| Crystal | Symmetry | Theory | Result |
|---|---|---|---|
| PtAuBi4 | P21/c | r²SCAN+rVV10 | density of states at the Fermi level with spin-orbit coupling 0.45 per eV per atom |
| CsLiSiP2 | C2/m | r²SCAN+rVV10 | calculated VBM–CBM gap 0.70 eV |
| BiAu4Mg5 | P4/mmm, #123 | DFT-r2SCAN | absorptive part of the interband relative permittivity at 0.5 eV 135; absorptive part of the interband relative permittivity at 0.75 eV 62; absorptive part of the interband relative permittivity at 1 eV 32; absorptive part of the interband relative permittivity at 1.25 eV 27; absorptive part of the interband relative permittivity at 1.5 eV 25; absorptive part of the interband relative permittivity at 2 eV 12 |
| lithium metaborate | I-42d, #122 | r²SCAN shifted to the HSE06 gap | energy at which direct absorption first reaches 1 per micrometre 10.30 eV; calculated absorption edge offset above E_g 1.09 eV; energy at which direct absorption first reaches 10 per micrometre 10.63 eV; absorption coefficient at 589 nm from direct transitions 0.00 per μm; ideal solar conversion efficiency of a 0.5 micron thick PV cell without phonon-assisted absorption 0.0 % |
| PtCo3 | C2/m, #12 | DFT-r2SCAN | enthalpy of formation -0.03 eV atom⁻¹ |
| Cr2AuS4 | Fd-3m, #227 | DFT-r2SCAN | absorption cross section per unit volume of a small sphere in water from 400 to 700 nm 11 μm²/μm³; absorption cross section per unit volume of a small sphere in water from 700 to 1350 nm 7.1 μm²/μm³ |
| PdNiTa | Cmcm, #63 | DFT-r2SCAN | second-order elastic constant C44 81.3 GPa; second-order elastic constant C55 78.1 GPa; second-order elastic constant C66 82.6 GPa |
| H4OF2 | P21/c, #14 | r²SCAN+rVV10 | energy above the ground-state hull 0.0 meV per atom; cohesive energy E_c 3.46 eV atom⁻¹; mass per unit volume 1.82 g cm⁻³ |